| Crystal | Symmetry | Functional | Result | experiment |
|---|---|---|---|---|
| NaK3Ge4O6 | No. 146 | DFT (r2SCAN) | density 3.55 g/cm³; energy above competing phases 86 meV/atom; cohesive energy 4.16 eV/atom | - |
| ordered Hf0.5Zr1.5C | No. 164 | DFT (r2SCAN) | density 7.69 g/cm³; energy above competing phases 53 meV/atom; cohesive energy 7.14 eV/atom; states at Fermi level 0.55 per eV per atom | - |
| Ba4Ce3HfO12 | R-3c | hybrid DFT (HSE06) | density 6.81 g/cm³; energy above competing phases 18 meV/atom | - |
| InMg2AsTe2 | No. 36 | r²SCAN+rVV10 | density 4.33 g/cm³; energy above competing phases 51 meV/atom; cohesive energy 3.15 eV/atom | - |
| LiCu7Mo3O20Cl | No. 1 | hybrid DFT (HSE06) | density 4.26 g/cm³ | - |
| ThRaO3 | No. 221 | r²SCAN+rVV10 | density 8.73 g/cm³; energy above competing phases 48 meV/atom; cohesive energy 6.88 eV/atom | - |
| Ti6KSb8 | No. 191 | r²SCAN+rVV10 | density 5.71 g/cm³; cohesive energy 4.02 eV/atom; states at Fermi level 0.528 per eV per atom | - |
| AlGaLi2O4 | No. 166 | DFT (r2SCAN) | density 4.32 g/cm³; energy above competing phases 29 meV/atom; cohesive energy 5.18 eV/atom | - |
| shandite-type Sn2Ni3S2 | - | DFT (r2SCAN) | density 6.93 g/cm³; energy above competing phases 0 meV/atom; states at Fermi level 0.40 per eV per atom | density 6.97 g/cm³ (rhombohedral, calculated from X-ray cell) |
| V9Hf7Si8 | No. 99 | DFT (r2SCAN) | density 8.62 g/cm³; energy above competing phases 27 meV/atom; cohesive energy 5.90 eV/atom; states at Fermi level 0.45 per eV per atom | - |
| In2Bi3O2F11 | No. 62 | r²SCAN+rVV10 | density 7.45 g/cm³; energy above competing phases 56 meV/atom; cohesive energy 4.09 eV/atom | - |
| CaBe2SiO5 | P31c | DFT (r2SCAN) | density 3.30 g/cm³; cohesive energy 6.11 eV/atom | - |
| Al3NdC3 | No. 194 | r²SCANh | density 4.72 g/cm³; energy above competing phases -6 meV/atom | - |
| BiMgTaO6 | P42nm | r²SCAN+rVV10 | density 7.86 g/cm³; energy above competing phases 47 meV/atom; cohesive energy 5.57 eV/atom | - |
| Ta8Ba7O24 | No. 139 | DFT (r2SCAN) | density 8.61 g/cm³; energy above competing phases 25 meV/atom; cohesive energy 6.93 eV/atom; states at Fermi level 0.21 per eV per atom | - |
| Ta2CsS4 | No. 59 | DFT (r2SCAN) | density 6.00 g/cm³; energy above competing phases -32 meV/atom; cohesive energy 5.48 eV/atom; states at Fermi level 0.32 per eV per atom | - |